amorphous InGaZnO4 (cooled at 270 K/ps), O atom (of a hydroxyl; neighbours Ga at 1.85 Å (which has 4 O), In at 2.21 Å (5 O); H at 0.967 Å; 0.97 Å from the defect) at interstitial H (charge +1; as a hydroxyl; nearest metals Ga at 2.5 Å, In at 2.7 Å, Zn at 3.0 Å, In at 3.2 Å and Ga at 3.6 Å), 1 eV broadening, energy scale calibrated to ZnO's measured peak | LAK with a full core hole on r²SCAN geometries (remark: not checked against measurements; a learned potential made the glass) | O K-edge XAS peak cross-section (1st of 2 peaks): 1.20 Mb | σ_abs at O K-edge peak 2 of 2: 1.00 Mb
amorphous phase of In-Ga-Zn-O with 5:1:3 cation stoichiometry, O atom (neighbours Ga at 1.83 Å (which has 4 O), In at 2.03 Å (5 O), In at 2.15 Å (6 O)), defect-free quenched configuration #3, spectral broadening 1 eV, measured ZnO peak used as the energy calibration standard | r²SCAN with half a core hole (remark: not checked against measurements; a learned potential made the glass) | O K-edge XAS peak cross-section (1st of 4 peaks): 0.82 Mb | σ_abs at O K-edge peak 2 of 4: 0.87 Mb | O K-edge XANES intensity at the top of peak 3 of 4 (as a cross section): 0.85 Mb | oxygen K-edge X-ray absorption cross section at peak 4 of 4: 0.45 Mb
amorphous phase of In-Ga-Zn-O with 1:1:4 cation stoichiometry, O atom (neighbours Ga at 1.82 Å (which has 4 O), Zn at 1.98 Å (4 O), Zn at 2.04 Å (4 O), Zn at 2.13 Å (5 O)), defect-free quenched configuration #3, spectral broadening 1 eV, measured ZnO peak used as the energy calibration standard | r²SCAN with a full core hole (remark: not checked against measurements; a learned potential made the glass) | O K-edge XAS peak cross-section (1st of 3 peaks): 1.09 Mb | σ_abs at O K-edge peak 2 of 3: 0.87 Mb | O K-edge XANES intensity at the top of peak 3 of 3 (as a cross section): 0.47 Mb
amorphous phase of In-Ga-Zn-O with 3:1:2 cation stoichiometry, mean spectrum of 8 random O atoms, defect-free quenched configuration #1, spectral broadening 1 eV, measured ZnO peak used as the energy calibration standard | r²SCAN with a full core hole (remark: not checked against measurements; a learned potential made the glass) | O K-edge XAS peak cross-section (1st of 2 peaks): 0.92 Mb | σ_abs at O K-edge peak 2 of 2: 0.72 Mb